OH-terminated bixbyite In₂O₃(111) with a bridging OH density of 3.4 nm⁻², C atom (in C2H6Ga; bonded to 3 H and Ga; C-Ga 1.97 Å) of the adsorbed product of the step O-H* + GaMe3 → O-GaMe2* + CH4, coverage 0.56 per nm² by HSE06 ΔSCF on r²SCAN+rVV10 geometries (remark: its lab check passed, but had no case like this; the product may have lower forms) -> core-level C 1s binding energy (from the vacuum level of the adsorbate-free surface, calibrated to one measured line) 288.26 eV
wurtzite CdSe, Pdᵢ by HSE06 -> distance from the Pd atom to its nearest neighbour, Se (charge +1) 2.50 Å, distance from the Pd atom to its nearest neighbour, Se (charge 0) 2.58 Å
amorphous In-Zn oxide (In:Zn = 5:1), O atom (bonded to 3 In and 1 Zn; 3.52 Å from the defect) at interstitial H (charge -1; as H on metal; nearest metals Zn at 1.7 Å, In at 1.9 Å, In at 2.3 Å, In at 3.1 Å and In at 3.4 Å) by r2SCAN (remark: not checked against measurements; a learned potential made the glass; usually not the lowest form at this charge; without the cell's charged background, about 0.2 eV higher per unit of positive charge; with the core hole its sign may differ) -> initial-state O 1s binding-energy shift (relative to its element's mean in the defect-free film) 0.08 eV, initial-state O 1s binding-energy shift (relative to the same atom without the defect) -0.08 eV
Sc–O bond cleavage in ScCl₂(H₂O)-OSc(OH)₂(H₂O) (a cluster model of Sc₂O₃) by F⁻ in aqueous solution, 3 further explicit waters, etchant at 1 mol/L, a path on which the metal first binds the new group by ωB97M-V/C-PCM//B3LYP-D4 (remark: this method missed its lab check; another path, with a much lower barrier, may be taken instead; the metal has fewer neighbors than in many solids, so may react far more easily than its film; the metal may hold too few waters; ωB97M-V's barriers on metals are below measured ones; forms with a further bridge, which can be much lower, were left out) -> Gibbs energy barrier at 25 °C (largest rise from the reactants or any minimum reached first) 58.6 kJ/mol, log10 of the Eyring rate per bond in s⁻¹ (25 °C, 1 mol/L of etchant) 2.5